Simulation summary

trigonal ScAlNb₂N₄ (101̄0) surface [No. 164]
functional: r²SCAN
work function: 3.24 eV